Simulation summary

| Formula | Space group | Theory | Remark | Highest optical phonon frequency at Γ [cm-1] |
|---|---|---|---|---|
| LaYO2 | R-3m | MACE-MPA-0 (machine-learned potential) | without LO-TO splitting | 554 |
| Pd8ZnIn2 | C2/m | DFT-PBEsol | without LO-TO splitting | 206 |
| Na2LiRhH6 | Fm-3m | DFT-PBEsol | without LO-TO splitting | 1993 |
| La2NiS | Cmcm | SevenNet-0 (machine-learned potential) | without LO-TO splitting | 237 |
| Fe4Pt4Ni | I4/mmm | DFT-r2SCAN | without LO-TO splitting | 242 |
| Ba2Sn3O8 | C2/m | DFT-PBEsol | without LO-TO splitting | 594 |
| Cs2RbMnO4 | Imm2 | MACE-MPA-0 (machine-learned potential) | without LO-TO splitting | 748 |
| Co3Cu | P4/mmm | MEAM (force field) | without LO-TO splitting | 239 |